Computed values

[Stillinger-Weber (force field)] CdHg2S2Se (R3m): C44 = 23.93 GPa, Voigt-Reuss-Hill Poisson ratio ν_VRH = 0.313, longitudinal acoustic velocity (polycrystalline average) = 3.734 km/s, aggregate shear-wave velocity VS = 1.950 km/s, θD from the mean sound velocity = 219.3 K
[r²SCAN] AgIn (Pm-3m): lattice parameter a = 3.461 Å, density ρ = 8.923 g/cm3, ⟨dNN⟩ = 2.997 Å
[HSE06] V2MoGe2 (P4/mbm), +2% (110) biaxial strain: theoretical bandgap energy = 0.0 eV
[LDA] ordered Cd0.75Mg0.25S0.75Se0.25 (Amm2): directionally averaged hole effective mass (harmonic mean) = 0.310 m0
[DD-RSH-CAM] KCdPS4 (I-4): theoretical bandgap energy = 4.8 eV
[r²SCAN] LiOsCl6 (R-3m), at 1 gigapascals (remark: doubtful: the cells may be in different spin or electronic states, so their differences needn't come from the stated change): magnetization M = 0.4 Bohr magnetons per atom
[vdW-DF-cx] Al5N2As2Sb (R3m): DOS within ~0.2 eV of EF = 0.150 states/eV per atom
[PBEsol] Fe2Sn (P-3m1), AFM stacking of FM (11-20) layers: DOS within ~0.4 eV of EF = 1.190 states/eV per atom, maximum local spin moment = 2.569 μB, energy difference E − E(FM start) = 74.20 meV per Fe atom
[LAK] LaTaSbO6 (P312) (remark: doubtful: it includes the strain energy of another functional's geometry): ΔEf = -2.8 eV/atom
[SOGGA] Ag4In3 (I4/mmm), at 20 gigapascals: DOS within ~0.2 eV of EF = 0.249 states/eV per atom
[PET-OMAD-S (machine-learned potential)] RbBrCl2 (R-3m): C44 = 4.63 GPa, Voigt-Reuss-Hill Poisson ratio ν_VRH = 0.317, longitudinal acoustic velocity (polycrystalline average) = 2.376 km/s, aggregate shear-wave velocity VS = 1.231 km/s, θD from the mean sound velocity = 132.2 K
[mBEEF] Al3B5Sb5As3 (P3m1): ΔEf = 0.2 eV/atom
[HSE06] Fe7Ni3 (C2/m): DOS within ~0.2 eV of EF = 0.366 states/eV per atom, spin polarization near EF = -40.56 %, maximum local spin moment = 3.176 μB
[PBEsol+SOC] NiV2Si2 (P4/mbm): DOS within ~0.2 eV of EF = 0.861 states/eV per atom
[HSE06] InGa4PAs4 (R3m), at 2 GPa: volume per atom = 23 Å^3/atom
[PET-OMAD-S (machine-learned potential)] MgZr6Al (Cmmm), Cmmm order: aggregate shear-wave velocity VS = 2.501 km/s, θD from the mean sound velocity = 302.1 K